Simulation summary

r2SCAN + transition-state theory with a kT/h prefactor run on an O dangling bond (backed by one Si) near the interface of SiO2 on the polar faces of 4H-SiC, 3.3 Å into the amorphous SiO2 from interface 1, the Si face, (0001), of 4H-SiC against SiO2, total charge 0, reaction: O-H → bare O + H on a nearby anion (remark: one path at one site in one model; not checked against measurements) finished: order of magnitude, log10(k/s⁻¹), of the forward rate with zero-point vibrational energy correction at 125 °C = -19.2, order of magnitude, log10(k/s⁻¹), of the forward rate with zero-point vibrational energy correction at 400 °C = -5.9